DFT results

At the LAK on r2SCAN geometries level, an O atom (bonded to 3 In and 1 Zn; 3.21 Å from the defect) at interstitial H (charge -1; as a hydroxyl; nearest metals Ga at 2.4 Å, Zn at 2.5 Å, Zn at 2.6 Å, In at 2.7 Å and In at 2.8 Å) in melt-quenched amorphous InGaZnO4 (quench rate 3 K/ps) (remark: such values missed their lab check; a learned potential made the glass; metals trap two of the electrons, and in HSE06 such forms are almost never as stable as charge +1; includes a lasting rearrangement of the glass) shows a ¹⁷O NMR quadrupolar coupling parameter C_Q of 1.58 MHz.